| Formula | Space group | Case | Theory | E_vac − E_F [eV] |
|---|---|---|---|---|
| Sc4Mg3Ni | P4/mmm, No. 123 | (1 0 1)-oriented surface, terminated by Mg over Ni | r2SCAN | 3.72 |
| Nb6RhPd | Pm-3, No. 200 | (1 0 0)-oriented surface, terminated by Nb2Rh over Nb | r2SCAN | 4.31 |